First-principles data

Within HSE06 on r2SCAN geometries, the perfect a-type screw dislocation in the basal plane of InN (indium nitride) (space group P63mc) (Burgers vector 1/3⟨11-20⟩, line along ⟨11-20⟩, core structure: glide set, reconstructed with a double period, dipole array with cores 17 Å apart) (remark: this method missed its lab check) is found to have a highest filled level above the bulk valence band (with a bulk gap of 0.68 eV) of 0.62 eV and a lowest empty level above the bulk valence band (with a bulk gap of 0.68 eV) of 1.01 eV.